Calculated properties

low-density a-InGaZnO4 model with ρ = 5.53 g·cm⁻³, O atom (bonded to 1 In, 1 Ga and 1 Zn at 1.91 to 2.04 Å), defect-free quenched configuration #6 by HSE06 on r²SCAN geometries (remark: such values missed their lab check; a learned potential made the glass; the sign means little, as η is near 1) → quadrupole coupling C_Q of ¹⁷O 4.60 MHz